Simulation summary

Q: What does r2SCAN+rVV10 give for In3Ca3S3ICl2 (Cm)?
A: The volume is 29 Å³/atom.

Q: What does DFT-r2SCAN give for Zr2SiGeO8 (I-4m2) (+2% biaxial strain in the (110) plane, other dimensions held)?
A: The static dielectric constant is 16.

Task: estimate the PBEsol+DMFT result for RuYKH6 (F-43m).
Answer: computed band gap 2.4 eV

Task: estimate the DFT-r2SCAN result for Bi3LaSc4O12 (P1).
Answer: volume 14 Å³/atom

Q: What does DFT (LDA) give for FeSc (Pm-3m)?
A: The net magnetic moment is 0.3 μB/atom.

Task: estimate the mBJ result for MgAgAs-type SnAuSc (at 4 GPa).
Answer: computed smallest direct gap 1.440 eV

Task: estimate the DFT-PBEsol result for Zn4CdSe4Te (Cm) (remark: doubtful).
Answer: mean electronic relative permittivity 7.995 and long-wavelength refractive index (mean over directions) 2.828

Q: What does PET-MAD-S 1.6 (machine-learned potential) give for MgHgZnSe3 (P3m1)?
A: The volume is 26 Å³/atom.

Q: What does DFT-HSE06 give for WLuO4 (P2/c) (+1.6% biaxial strain in the (010) plane)?
A: The computed band gap is 0.0 eV.

Task: estimate the PET-OMAD-S (machine-learned potential) result for SrCaO2 (P4/mmm) (remark: without LO-TO splitting).
Answer: highest zone-center phonon frequency 367 cm-1

Task: estimate the rev-vdW-DF2 result for HfLi2Ca2Se5 (C2/m).
Answer: formation energy -1.6 eV/atom

Task: estimate the PET-OMat-S (machine-learned potential) result for Al2PtRhTi2 (P-6m2).
Answer: lowest optical phonon at the zone centre (negative if imaginary) 60.84 cm⁻¹

Task: estimate the optB88-vdW result for IrNbSi (F-43m) (on the lattice of NbIrGe).
Answer: lowest optical phonon at the zone centre (negative if imaginary) 206.5 cm⁻¹

Q: What does PBEsol+DMFT give for Mn2N (Pnnm)?
A: The largest lasting moment of a d shell in the paramagnet is 2.647 μB and the largest instantaneous moment of a d shell is 3.116 μB.

Q: What does HSE12s give for BaLaZn4 (P6/mmm)?
A: The density of states within about 0.2 eV of the Fermi level is 0.836 states/eV per atom.

Q: What does r2SCAN+rVV10 give for Ge3In2S6 (R3m) (on the lattice of Ge3Bi2S6)?
A: The mean distance to the nearest neighbour is 2.546 Å and the mean distance from the In site to its 6 nearest neighbours is 2.677 Å.

Q: What does PET-OMat-S (machine-learned potential) give for Na3Sr3AsSb2 (P-62m)?
A: The lowest optical phonon at the zone centre (negative if imaginary) is 79.64 cm⁻¹.

Q: What does DFT-r2SCAN give for W2BiCuO8 (P1) (+1% biaxial strain in the (001) plane) (remark: without LO-TO splitting)?
A: The highest zone-center phonon frequency is 888 cm-1.

Q: What does DFT-HSE06 give for Ir3Cu (R-3m)?
A: The density of states within about 0.2 eV of the Fermi level is 0.582 states/eV per atom and the mean Fermi velocity is 7.163 10⁵ m/s.

Q: What does DFT-r2SCAN give for theta-Al2O3 (at 6 GPa)?
A: The longest distance from O to its first shell of neighbours is 1.975 Å and the change in volume is -2.735 %.

Task: estimate the r2SCAN-L result for WP (P63/mmc) (started as NiAs type).
Answer: formation energy -0.3 eV/atom

Task: estimate the DFT-PBEsol result for Al4CuAg2Ir (P3m1) (-1.6% uniaxial strain along [11-20]) (remark: without LO-TO splitting).
Answer: highest zone-center phonon frequency 388 cm-1

Task: estimate the DFT (LDA) result for CaTl2GeS4 (I-42m).
Answer: formation energy -0.9 eV/atom

Q: What does r2SCAN0 give for ScSbO4 (P2/c)?
A: The computed band gap is 5.9 eV.

Task: estimate the r2SCAN+rVV10 result for AlScBi2O6 (R-3) (remark: doubtful).
Answer: hole mass (harmonic mean over directions) 1.104 m_e

Task: estimate the optB86b-vdW result for Mg2GeSn (I4/mmm).
Answer: resistivity times mean free path, ρλ (along c) 10.29 10⁻¹⁶ Ω m²

Q: What does PET-MAD-S 1.6+D3(BJ) (machine-learned potential) give for SnCdSb2 (I-42d) (-1.2% biaxial strain in the (100) plane)?
A: The lowest optical phonon at the zone centre (negative if imaginary) is 36.69 cm⁻¹.

Task: estimate the DFT-r2SCAN result for In2AlNSb2 (P3m1) (at 4 GPa).
Answer: lattice constant a 4.066 Å, lattice constant c 10.22 Å, density 5.833 g/cm³, mean distance to the nearest neighbour 2.345 Å, shortest distance from N to its first shell of neighbours 1.846 Å and longest distance from N to its first shell of neighbours 1.846 Å

Q: What does DD-RSH-CAM give for In2O2ClBr (Pmm2)?
A: The computed band gap is 4.6 eV.

Task: estimate the mBEEF result for Sn3Mg3S4Se2 (P3m1).
Answer: density of states within about 0.4 eV of the Fermi level 0.096 states/eV per atom

Task: estimate the PET-OMat-S (machine-learned potential) result for MnAgO2 (C2/m) (+2% biaxial strain in the (100) plane) (remark: not the ground state).
Answer: volume 13 Å³/atom

Q: What does DFT-r2SCAN give for HgGa4P4Se (R3m) (+1.5% biaxial strain in the (0001) plane)?
A: The volume is 22 Å³/atom.